r2SCAN+rVV10 gives a 6-atom Pd cluster on a free monolayer of MoS2, with one top S in 16 missing (lowest form found, unreacted with the surface) (remark: this method missed its lab check; each separated part has a vacancy of its own) a binding energy per atom against isolated adatoms (positive if bound) of -1.13 eV, an energy to detach one atom as an isolated adatom of -0.53 eV, an energy to split into adsorbed clusters of 4 and 2 atoms of -0.12 eV and an energy to split into adsorbed clusters of 3 and 3 atoms of 0.11 eV.
HSE06 (partly with r2SCAN force constants) + T-matrix and Boltzmann transport gives a Nb substitutional on Ga in zinc blende GaAs [F$\bar{4}$3m] (q = +1, S = 1/2, no scattering by free electrons or holes) (remark: the same calculation in r2SCAN missed its lab check on dopants that give free carriers; the defect's scattering is probably a little low; leaves out scattering by the defect's spin or reorientation; from a small supercell, whose images affect the defect strongly) a lattice thermal conductivity at 300 K (1e17 defects/cm³) of 46.1 W/(m K), a lattice thermal conductivity at 300 K (1e18 defects/cm³) of 45.7 W/(m K), a lattice thermal conductivity at 300 K (1e19 defects/cm³) of 41.9 W/(m K), a lattice thermal conductivity at 300 K (1e20 defects/cm³) of 27.4 W/(m K) and a lattice thermal conductivity at 300 K (1e21 defects/cm³) of 11.1 W/(m K).
HSE06 predicts that the complex formed by a Fe substitutional on Ga and a P substitutional on N in wurtzite GaN [P6$_3$mc] (charge +1, spin 2, about C3v symmetry, nucleus: Ga with 4 N at 1.92 to 1.98 Å, 2.91 Å from the atom with the most spin, mean of 3 alike) (remark: may be spin-contaminated) has a quadrupole coupling eQVzz/h of ⁶⁹Ga of 15.8 MHz, a field-gradient asymmetry η of 0.71, a net spin on the atom (in its Voronoi cell) of 0.003 electrons, a net s spin on the atom (in its PAW sphere) of 0.001 electrons and a net d spin on the atom (in its PAW sphere) of 0.002 electrons.
PBEsol predicts that W diffusion along the Σ19 (116)[1-10] symmetric tilt grain boundary in bcc Mo (remark: the same calculation in r2SCAN missed its lab check) has an activation energy including any defect formation (along [1-10]) of 1.55 eV and an activation energy including any defect formation (along [33-1]) of 3.29 eV.
r2SCAN on r2SCAN+rVV10 geometries predicts that a surface C atom (bonded to 3 C, and to C of the adsorbate; 0.1 Å above the adsorbate-free surface's top heavy atom) beside intact adsorbed acetic acid on bare diamond(100) with an (2×1) reconstruction of symmetric dimers (surface coverage 0.99 nm⁻²) (remark: a lower magnetic state wasn't used; at best metastable, as a reacted form is lower) has a Bader charge of C (ground state) of -0.01 e and a Bader charge of C (with the core hole, counting its charge) of -0.92 e.
TASK gives the O interstitial near the SiO$_2$/4H-SiC(1$\bar{1}$00) interface (0.0 Å into the 4H-SiC from interface 2, bonded to 2 Si at charge +1, bonded to 2 Si at charge -2) (remark: one site in one model; the defect moves or rebonds away from this site; the same calculation in HSE06 missed its lab check) a transition level above valence band of 4H-SiC (0/-2) of 2.25 eV.
r2SCAN+rVV10 predicts that CF-for-S substitution in a suspended 2H-WS$_2$ monolayer (remark: such values missed their lab check) has a transition level above valence band (0/-1) of 0.58 eV, a transition level below conduction band (0/-1) of 1.39 eV and a transition level relative to the vacuum level (0/-1) of -5.37 eV.
RPBE + defect scattering theory gives off-center O on the Ru site in orthorhombic Ru$_2$Si [Pnma] (Ru site, Wyckoff 4c, nearest neighbor Si, d$_{NN}$ = 2.44 Å) (remark: not checked against measurements) a residual resistivity in the dilute limit (averaged over directions) of 56.4 μΩ cm per at.%.
LAK on r2SCAN geometries gives an O atom (bonded to 2 In and 2 Ga; 3.85 Å from the defect) at interstitial H (charge +1; as a hydroxyl; nearest metals Ga at 2.4 Å, Ga at 2.5 Å, In at 2.6 Å, Ga at 2.9 Å and In at 3.3 Å) in a-InGaO (In:Ga = 1:2) (remark: such values missed their lab check; a learned potential made the glass; includes a lasting rearrangement of the glass) a quadrupole coupling C_Q of ¹⁷O of -2.32 MHz.
HSE06 predicts that polar orthorhombic (Pca21) HfO$_2$ with Ag on 6.25% of the cation sites and compensating vacancies on 4.69% of the O sites (stress-free, Hf$_{30}$Ag$_2$O$_{61}$ SQS supercell, one configuration) (remark: not checked against measurements) has a lattice constant a of 5.239 Å, a lattice constant b of 5.043 Å and a lattice constant c of 5.099 Å.
rev-vdW-DF2 gives Rh(acac)(CO)$_2$* → Rh(acac)(CO)* + CO* on Rh(211) with 7.9 NH nm⁻² preadsorbed (1.78 nm² cell, acac: acetylacetonate) (remark: this method missed its lab check on clean surfaces' barriers; the barrier may be too high, as the path starts above the reactants' lowest state; the layer rearranges into a higher form than its reference, and a lower one may exist; it binds differently on the clean surface) an energy of the transition state less that on the clean surface, both relative to the gas of 2.58 eV.
r2SCAN with a full core hole gives an O atom (neighbours Ga at 1.81 Å (which has 4 O), Zn at 1.96 Å (4 O), In at 2.02 Å (5 O)) in amorphous In-Ga-Zn-O (In:Ga:Zn = 1:1:2) (defect-free, melt-quenched sample 8, broadened by 1 eV, energy scale aligned to the experimental peak of ZnO) (remark: such values missed their lab check; a learned potential made the glass) an onset of the O K-edge absorption (where the cross-section reaches 0.25 Mb) of 531.93 eV, a centroid of the O K-edge absorption (over 528 to 548 eV) of 538.57 eV, a peak energy of the O K-edge absorption (1st of 2 peaks) of 533.1 eV and a peak energy of the O K-edge absorption (2nd of 2 peaks) of 536.0 eV.
LAK ΔSCF on r2SCAN geometries gives the O atom (of those within 4 Å) whose 1s level changes most at interstitial H (charge -1) in a-GaZnO (Ga:Zn = 2:1) (remark: not checked against measurements; a learned potential made the glass; without the cell's charged background, about 0.2 eV higher per unit of positive charge; some sites include a lasting rearrangement of the glass; most sites probably have a lower form) a core-level O 1s binding-energy shift (relative to its element's mean in the defect-free film, mean over the 4 sites where it's bonded to 1 Ga and 2 Zn) of -0.73 eV.
r2SCAN predicts that substitutional Si on an Mo site at the coincidence interface between tetragonal MoSi$_2$(110) and Ru(0001) (substituting on the most open Mo site, one antisite atom per 1.24 nm², matched at 7:19 surface cells, rotated by 4.2°, Ru strained by 1.6% and 1.3%) (remark: not checked against measurements; an idealized interface, with no sites tried inside the Ru; a lower structure may exist; a lower, rearranged form isn't counted) has a segregation energy from a substitutional site in bulk MoSi2 (negative if bound) of -3.52 eV.
r2SCAN+rVV10 predicts that the reaction Si-O + CH3OH → Si-OCH3 + H-O of one molecule with one Si-O bond in porous organosilica glass (SiCOH) with Me/Si = 2/3 (simulation cell: Si$_{27}$C$_{18}$O$_{45}$H$_{54}$) (at one 1.63 Å bond selected for a low product energy, attacked Si coordinated by 3 O and 1 C, leaving O by 2 Si, Si–O–Si angle 138°) (remark: this method missed its lab check on reaction energies; the glass is a bond-switching model) has a reaction energy (from the free gas and the empty glass, negative if favourable) of -0.44 eV.
r2SCAN gives Pd on Al's site in YAl3N4 [Cm] (an ordered alloy, on the 2a site with 4 N neighbours at a mean 1.95 Å) (remark: this charge state isn't settled) a distance from the Pd atom to its nearest neighbour, N (charge +1) of 1.95 Å, a displacement of the Pd atom from the lattice site (charge +1) of 0.21 Å, a distance from the Pd atom to its nearest neighbour, N (charge -1) of 2.07 Å and a displacement of the Pd atom from the lattice site (charge -1) of 0.03 Å.
rev-vdW-DF2 gives the RhCl2 adsorbate on the RhAl(110) slab with mixed Al–Rh termination and a pre-existing adlayer of 7.9 CH units per nm² (1.01 nm² cell) (remark: the surface itself rearranges; the search may have missed a lower arrangement of the layer) a shortest bond from adsorbate Rh to surface Al of 2.42 Å, a shortest bond from adsorbate Rh to surface Rh of 2.75 Å, a shortest bond from adsorbate Cl to surface Al of 2.29 Å and a longest Rh-Cl bond length within the adsorbate of 2.45 Å.
harmonic transition-state theory on r2SCAN+rVV10//rev-vdW-DF2 gives scission of surface-bound CoH(PF$_3$)$_3$ into surface-bound CoH(PF$_3$)$_2$ and PF$_3$ on the Co/Si termination of CoSi$_2$(110) (remark: the same calculation in rev-vdW-DF2 missed its lab check on barriers) a log10 of the forward rate constant in s⁻¹ (200 °C) of 2.7, a log10 of the forward rate constant in s⁻¹ (300 °C) of 4.6, a log10 of the forward rate constant in s⁻¹ (400 °C) of 5.9 and a log10 of the backward rate constant in s⁻¹ (300 °C, per site at unit coverages) of -0.8.
HSE06 (partly with r2SCAN force constants) + T-matrix predicts that an Er substitutional on In in rhombohedral ZnInGaO$_4$ [R3m] (ordered model, charge q = 0) (remark: not checked against measurements; the real, disordered material conducts heat much less well) has a lowest resonant phonon-scattering frequency (sharp or broad, from the scattering phase shifts) of 1.9 THz.
r2SCAN ΔSCF predicts that a Ga atom (with a share of the trapped electrons; neighbours O at 1.89, 1.91 and 1.94 Å; nearest metal Ga at 2.47 Å; 2.8 Å from the defect) at interstitial H (charge -1; as a hydroxyl; nearest metals Ga at 2.6 Å, In at 2.7 Å, Ga at 2.8 Å, Ga at 3.1 Å and Ga at 3.2 Å) in a-InGaO (In:Ga = 1:5) (remark: not checked against measurements; a learned potential made the glass; metals trap two of the electrons, and in HSE06 such forms are almost never as stable as charge +1; includes a lasting rearrangement of the glass; without the cell's charged background, about 0.2 eV higher per unit of positive charge) has a core-level Ga 2p binding-energy shift (relative to its element's mean in the defect-free film) of -0.27 eV.
r2SCAN ΔSCF on r2SCAN+rVV10 geometries predicts that a C atom (in C6H17N3Zr; bonded to 3 H and N; one of 5 alike) of the adsorbed product of the step O-Zr(NMe2)3* + O → O-Zr(NMe2)2(NMeCH2)* + OH (earlier: Zr(NMe2)4 binds at O-H and loses NMe2 as HNMe2) on SiO$_2$(101) (α-cristobalite, single SiOH: 4.9 nm⁻²) (surface coverage 0.61 nm⁻²) (remark: not checked against measurements; the product may have lower forms) has a core-level C 1s binding-energy shift (relative to C bonded to 3 H and N in gaseous Zr(NMe2)4, a mean over 8 such atoms) of -0.17 eV, an initial-state part of the C 1s shift (relative to C bonded to 3 H and N in gaseous Zr(NMe2)4, a mean over 8 such atoms) of 0.42 eV and a final-state (screening) part of the C 1s shift (relative to C bonded to 3 H and N in gaseous Zr(NMe2)4, a mean over 8 such atoms) of -0.59 eV.
HISS predicts that O at an interstitial site in amorphous In-Ga-Zn oxide (In:Ga:Zn = 5:1:6 at. ratio) (site adopting a peroxide structure at charge 0, where one O sits 1.97 and 1.99 Å from two Zn and the other 2.15 and 2.24 Å from two In) (remark: a learned potential made the glass; not checked against measurements, and a related check on crystals missed; a single hole may be bound too weakly; one site in one model; includes a lasting rearrangement of the glass; a lower form of another sort isn't counted) has a transition level below conduction band (-1/-2) of 1.89 eV and a transition level above valence band (-1/-2) of 1.21 eV.
TASK on r2SCAN geometries predicts that SiGe (space group F-43m) doped with 3.7×10²⁰ cm⁻³ V occupying 1.56% of the Si sublattice (periodically doped ordered alloy, neutral impurities, r2SCAN cell parameters from before doping, excluding SOC) (remark: not checked against measurements) has an energy of the conduction valley at L relative to the band edge (undoped host) of 0.541 eV.
transition-state theory on RPBE with r2SCAN+rVV10's prefactor predicts that the isolated Cu adatom on Zn(0001) at an A step (square microfacet) (remark: the same calculation in r2SCAN+rVV10 missed its lab check on barriers; the adatom is metastable, as it's lower once it enters or rearranges the surface; only a scale, as the barrier is under 3 kT) has a rate per path of descending the step by exchange (25 °C) of 1.2e+12 s⁻¹, a rate per path of descending the step by exchange (100 °C) of 1.3e+12 s⁻¹, a rate per path of descending the step by exchange (250 °C) of 1.5e+12 s⁻¹ and a rate per path of descending the step by exchange (400 °C) of 1.6e+12 s⁻¹.
HSE06 gives the complex formed by a Lu substitutional on Hf and a Cu interstitial in baddeleyite-type HfO$_2$ (charge +1, spin 1/2, about C1 symmetry, nucleus: O with 1 Cu at 1.90 Å, 2 Hf at 2.13 to 2.15 Å and 1 Lu at 2.28 Å, 1.9 Å from the atom with the most spin) a net p spin on the atom (in its PAW sphere) of 0.077 electrons.
transition-state theory on r2SCAN+rVV10 predicts that the reaction Ge-S + H2 → Ge-H + H-S of one molecule with one Ge-S bond in amorphous-phase GeS$_2$ (site selected as typical, Ge–S distance 2.26 Å, first shell of 4 S for the attacked Ge and 2 Ge for the leaving S, Ge–S–Ge = 83°) (remark: not checked against measurements; a learned potential made the glass; no tunnelling or back reaction) has a log10 of the prefactor in s⁻¹ (including the zero-point term, 900 °C) of 10.3.
optB88-vdW//rev-vdW-DF2 predicts that HCl/Al-terminated Al$_3$Ti(110) with an Cl precoverage of 11.4 nm⁻² (1.4 nm² surface supercell) (remark: the same calculation in rev-vdW-DF2 missed its lab check on clean surfaces; the surface itself rearranges; the layer rearranges into a lower form than its reference; an adsorbed state may be short-lived; the layer has a lower arrangement that the search missed; may include a further rebuilding of the surface) has an adsorption energy (negative if bound) of -0.31 eV and a change in adsorption energy from the clean surface (positive if weaker) of -0.04 eV.
HSE06 gives Y_Mo+V_Te defect complex in free-standing 2H-MoTe$_2$ single layer (remark: such values missed their lab check) a transition level above valence band (+1/0) of -0.05 eV, a transition level below conduction band (+1/0) of 1.62 eV, a transition level relative to the vacuum level (+1/0) of -5.26 eV, a transition level above valence band (0/-1) of 0.70 eV, a transition level below conduction band (0/-1) of 0.87 eV and a transition level relative to the vacuum level (0/-1) of -4.51 eV.
r2SCAN+rVV10 gives layered hexagonal (held flat) Zn0.67Mg0.33O with Na on 8.33% of the cation sites and compensating vacancies on 4.17% of the O sites (stress-free, one quasi-random Zn28Mg16Na4O46 cell) an effective coordination number of Zn of 4.5, a mean bond length of Zn of 2.034 Å, an effective coordination number of Mg of 4.6, a mean bond length of Mg of 2.022 Å, an effective coordination number of Na of 3.8 and a mean bond length of Na of 2.170 Å.
ωB97M-V//ωB97X-D3(BJ) predicts that an intermediate of the gas-phase silylation Mo(N(CH3)2)4 + SiH2Cl2 → Mo(N(CH3)2)3(SiHCl2) + HN(CH3)2 (singlet electronic state, Mo still bonded to N and H newly bonded to N, no other reacting bonds present) (remark: not checked against measurements) has an enthalpy at 298 K relative to the separated reactants of 64.7 kJ/mol.
binary-encounter-Bethe (BEB) theory on G0W0 levels//ωB97X-D3(BJ) gives gaseous CdS (name: cadmium monosulfide) (remark: this method missed its lab check) a peak total electron-impact ionization cross section of 10.1 Å².
r2SCAN gives the complex formed by a C interstitial and a F interstitial in 4H-SiC (4H polytype, charge -2, Cs symmetry, atom: the defect's F, with 4 Si and 6 C as neighbours) (remark: further local modes may be missing) an on-site force constant (stiffest axis, with all other atoms held) of 16.5 eV/Å², an on-site force constant (middle axis, with all other atoms held) of 13.7 eV/Å² and an on-site force constant (softest axis, with all other atoms held) of 9.95 eV/Å².